| Crystal | Case | Theory | ZPE correction to the barrier [eV] | ZPE contribution to the reaction energy, taken to the separated products [eV] |
|---|---|---|---|---|
| otherwise uncovered (10-10) surface of InN | reaction CH3* + H* → CH4(g) (recombinative desorption) at two top atoms that face each other across a trough (In-CH3 and N-H), 1.61 nm² cell | r2SCAN+rVV10 | -0.14 | -0.05 |